According to rMS-RPBEl, Lu3ScSb4 (space group Pm-3m) (+3% uniaxial strain along [111]) has a uniaxial stress (+ tensile, − compressive) of 1.708 GPa.

According to PET-OMat-S (machine-learned potential), tetragonal MnFe<sub>5</sub>Pt<sub>2</sub> (space group I4/mmm) (remark: without LO-TO splitting) has a top zone-centre optical mode of 268 cm^-1.

At the PBEsol level, Cd3SeTe2 (space group Immm) shows a formation enthalpy of -0.32 eV per atom.

At the PET-OMat-S (machine-learned potential) level, hexagonal Ni<sub>3</sub>GeSe<sub>2</sub> (space group P6<sub>3</sub>/mmc) (remark: doubtful: it includes the strain energy of another functional's geometry) shows a formation enthalpy of -0.24 eV per atom.

According to HSE06, B7N3P3As (space group Imm2) (at 4 GPa) has a longest P–neighbour distance in the first coordination sphere of 1.891 Å and a volume change of -1.692 %.

According to HSE06, trigonal AgScSe<sub>2</sub> (space group P3m1) (at the lattice parameters of AgAlSe<sub>2</sub>) has a conduction-band effective mass of 0.61 m0.

At the PBEsol+D3(BJ) level, TeAsBr (space group C2/m) (remark: doubtful: it includes the strain energy of another functional's geometry) shows a formation enthalpy of -0.31 eV per atom.

At the MACE-MPA-0 (machine-learned potential) level, Pb5SSe2Te2 (space group R-3m) (R-3m order with 43% unlike pairs) shows a V/N of 31.6 Å3/atom.

According to r²SCAN, cubic CdCu<sub>4</sub>In (space group F-43m) has a V/N of 14.5 Å3/atom.

At the r²SCAN level, tetragonal Fe<sub>2</sub>PtAlC (space group P4/mmm) (remark: doubtful) shows a V/N of 12.1 Å3/atom.

At the LDA level, an isolated sheet of TaMoS<sub>2</sub>Se<sub>2</sub> (uniaxial ε = +2% along the shortest lattice translation) shows a computed E<sub>gap</sub> of 0.00 eV.

At the rMGGAC level, In2BAl2P5 (space group I-4m2) shows a computed E<sub>g</sub>^dir of 1.296 eV.